Computed values

bare monoclinic HfO2(001), Cl atom (bonded to 2 Hf of the surface) of reacted SiMe3Cl (split into C3H9Si (on O) and Cl (on Hf)), coverage 0.95 per nm² by r2SCAN+rVV10 (remark: the surface is metastable, as it has a lower form; other products may be lower) → shortest bond length Cl-Hf (to the surface) 2.44 Å, longest bond length Cl-Hf (to the surface) 2.94 Å, height above the adsorbate-free surface's top heavy atom 0.9 Å